* CaPdCuP$_2$ (I-4m2, tetragonal): DFT (r2SCAN) states at the Fermi level 0.20 per eV per atom
* Rb$_2$NiCl$_7$ (C2/c, monoclinic): r²SCAN+U+rVV10 energy above hull 106 meV/atom, density 2.88 g/cm³